DFT results

| Formula | Space group | Case | Functional | Volume [Å³/atom] |
|---|---|---|---|---|
| Co2ZrSi2 | I4/mmm | -1% isotropic strain within the (001) plane | GGA-PBEsol | 13.0 |